Computed values

When cubic cobalt aluminide (#221) (under uniaxial compression along [110], all other stress components relaxed) is calculated with r²SCAN (remark: run without spin, though a magnetic state lies lower at the highest stress), the ε_trans (⊥ load, ⊥ [001]) at ε_axial = −12% is 0.3 %, the ε_trans (⊥ load, ⊥ [001]) at ε_axial = −13% is 0.3 % and the ε_trans (⊥ load, ⊥ [001]) at ε_axial = −14% is 0.4 %. We ran PBEsol on HSE06 geometries on a nearest-neighbor Ga_Si–Be_Si pair in 4H-silicon carbide (#186) (4H polytype, charge 0, spin 1/2, on the hexagonal site of Si and the hexagonal site of Si, about C1 symmetry, nucleus: Be with 3 C at 1.78 to 1.89 Å, part of the defect, 1.89 Å from the atom with the most spin) (remark: not fully relaxed; probably depends on the cell's size) and found that its A_iso(⁹Be) is 0.55 MHz, its ⁹Be anisotropic hyperfine parameter b (A∥ = a + 2b) is -0.61 MHz, its C_Q(⁹Be) is 1.22 MHz and its local spin population from Voronoi analysis is 0.022 electrons. When amorphous TeO2 with one added Co atom (total charge +2, sample mean over the set of cells) is calculated with r²SCAN+rVV10 on r²SCAN geometries (remark: not checked against measurements; a learned potential made the glass), the migration barrier over 10 Å from the lowest-energy site is 1.59 eV. When an O dangling bond (backed by two Al) with F in place of the O near the interface of amorphous Al2O3 on monolayer MoS2 (2.1 Å from interface 2 on the amorphous Al2O3 side) is calculated with HISS (remark: one site in one model; shallow levels aren't counted), the stable charge state across the band gap of monolayer MoS2 is 0.00 e. We ran RPBE on rescaled r²SCAN geometries on a freestanding 1.46 nm (110) film of cubic osmium monosilicide (#221) (7 atomic layers thick, [001] transport direction, T = 300 K) (remark: not checked against measurements) and found that its ballistic electrical conductance per unit transverse length is 11.8 G₀/nm, its specific ballistic conductance G_b/A is 0.622 ×10¹⁵ S/m², its ballistic conductance per area normalized to the bulk value is 1.36 and its conductivity ratio σ/σ_bulk assuming equal, constant relaxation times is 0.792. We ran r²SCAN on a Si dangling bond (backed by three Si) near the interface of HfO2 on Si(001) (0.7 Å into the Si from interface 2, the lower (001) face of Si against HfO2, total charge -1, reaction: Si-H + H in a bond of the channel → bare Si + H2) (remark: one path at one site in one model; only one step of a longer route, starting from an intermediate; the same calculation in HSE06 missed its lab check) and found that its forward activation energy is 0.93 eV. We ran HSE06 on a nearest-neighbor F_i–Zn_Si pair in diamond cubic silicon (lowest formation energy configuration for each q) and found that its E(-1/0) - E_VBM is 0.45 eV, its pressure coefficient of the energy separation from the VBM up to the (0/-1) level is 0 meV/GPa and its ∂(E_CBM − ε(0/-1))/∂P is -18 meV/GPa. When an O atom (bonded to 2 In and 2 Zn; 3.26 Å from the defect) at interstitial H (charge -1; as H on metal; nearest metals Zn at 1.6 Å, In at 2.0 Å, Zn at 2.4 Å, Zn at 2.7 Å and Zn at 3.1 Å) in amorphous ternary oxide containing indium and zinc in a mole ratio of 1 to 1 is calculated with LAK on r²SCAN geometries (remark: such values missed their lab check; a learned potential made the glass; usually not the lowest form at this charge; includes a lasting rearrangement of the glass), the C_Q (e²qQ/h) of ¹⁷O is 1.99 MHz.